Simulation summary

YMn3Al2Ga2O12 (C2/m) / r²SCAN+rVV10 (remark: not the ground state) / highest spin moment of any atom 3.462 μ_B / enthalpy of mixing ΔH_mix from the Im3̄ end members YMn₃Al₄O₁₂ and YMn₃Ga₄O₁₂ 3.674 meV/atom